DFT results

When Ca2InGaPN [No. 44] is calculated with AM05 (remark: doubtful: it includes the strain energy of another functional's geometry), the mixing energy relative to Ca2InGaN2 and Ca2InGaP2 in the P4mm structure is 93.55 meV atom⁻¹.